DFT results

We ran PET-OMAD-S (machine-learned potential) on neutral antisite indium on the phosphorus sublattice (In_P) in rock-salt indium phosphide (Fm3̄m, cubic) (In-rich case, periodic cell with 32 atoms) and found that its defect formation energy is 0.56 eV. We ran DFT (LDA) on neutral antisite nickel on the sulfur sublattice (Ni_S) (next to 3 Ni) in PtNiS₂ (R3m, rhombohedral) (28-atom simulation cell, with respect to the elemental phases) (remark: doubtful: it includes the strain energy of another functional's geometry) and found that its defect formation energy is 2.98 eV. We ran DFT-PBE on neutral antisite scandium on the lanthanum sublattice (Sc_La) in LaScAl₂O₆ (Imm2, orthorhombic) (40-atom simulation cell, with respect to the elemental phases) and found that its defect formation energy is 0.76 eV. When the neutral gallium self-interstitial (Gaᵢ) in InGa₃AlAs₅ (Cm, monoclinic) (30-atom simulation cell, with respect to the elemental phases) is calculated with DFT-r2SCAN (remark: doubtful: it includes the strain energy of another functional's geometry), the defect formation energy is 2.75 eV. We ran PET-OMAD-S (machine-learned potential) on neutral antisite tungsten on the tantalum sublattice (W_Ta) in TaNbW₅Mo (R3m, rhombohedral) (32-atom simulation cell, with respect to the elemental phases) and found that its defect formation energy is 0.17 eV. We ran DFT-r2SCAN on neutral antisite germanium on the iodine sublattice (Ge_I) (site 2 of 2) in TlGeI₃ (Cmcm, orthorhombic) (30-atom simulation cell, with respect to the elemental phases) (remark: doubtful) and found that its defect formation energy is 3.06 eV. We ran DFT-PBE on a neutral hafnium monovacancy (V_Hf) in HfPtSSe₃ (Pm, monoclinic) (24-atom simulation cell, with respect to the elemental phases) (remark: doubtful: it includes the strain energy of another functional's geometry) and found that its defect formation energy is 6.47 eV. When a neutral silicon monovacancy (V_Si) in SrAg₂Si₂ (I4/mmm, tetragonal) (25-atom simulation cell, with respect to the elemental phases) is calculated with RPBE+D3 (remark: doubtful: it includes the strain energy of another functional's geometry), the defect formation energy is 1.54 eV.